{"formula": "PdTe2O6F2", "sg": "P-3", "xc": "r²SCAN+rVV10", "V/N [A^3/atom]": 14}
{"formula": "hafnium cobalt iridium silicide (Hf3Co2Ir2Si5)", "sg": "Pmm2, No. 25", "xc": "MACE-MPA-0 (machine-learned potential)", "V/N [A^3/atom]": 16}
{"formula": "beta-oxygen", "case": "under 1.5 GPa", "xc": "r²SCAN+D3(BJ)", "total magnetic moment per atom [μB per atom]": 1.0}
{"formula": "Sc4CoAg3", "sg": "P4/mmm", "case": "+3.6% uniaxial strain along [001], other dimensions held", "xc": "r²SCAN", "theoretical band gap [eV]": 0.0}
{"formula": "Ca3Hf2Se7", "sg": "I4/mmm", "xc": "r²SCAN", "theoretical band gap [eV]": 0.2}
{"formula": "barium manganese sulfide (Ba2MnS4)", "sg": "Fmmm, No. 69", "xc": "r²SCAN", "remark": "not the ground state", "density of states N(E) averaged over approximately EF ± 0.4 eV [states/eV per atom]": 0.627, "largest atomic spin magnetic moment [μ_B]": 3.272}
{"formula": "Sc8AsP5Te2", "sg": "Immm, No. 71", "xc": "MS1", "density of states N(E) averaged over approximately EF ± 0.4 eV [states/eV per atom]": 0.262}
{"formula": "tungsten silicide (WSi)", "sg": "P213, No. 198", "xc": "r²SCAN", "density of states N(E) averaged over approximately EF ± 0.2 eV [states/eV per atom]": 0.543, "GH [GPa]": 135.4, "Hill Young's modulus EH [GPa]": 343.8, "stiffness matrix element C11 [GPa]": 423.3, "stiffness matrix element C12 [GPa]": 161.6, "stiffness matrix element C44 [GPa]": 138.5}